[DFT-LDA] NiRu [P-3m1]: DOS near EF (about ±0.2 eV) = 1.397 states/eV per atom, average Fermi velocity = 2.843 10⁵ m/s
[hybrid DFT (HSE06)] CNV4 [P-3m1], constrained to the Ta4CN lattice: DOS near EF (about ±0.2 eV) = 0.590 states/eV per atom
[GFN1-xTB (tight binding)] C2Si3 [Cm]: DOS near EF (about ±0.2 eV) = 0.217 states/eV per atom
[optB86b-vdW] SeSi2 [Cmcm], at p = 2 GPa: DOS near EF (about ±0.2 eV) = 0.040 states/eV per atom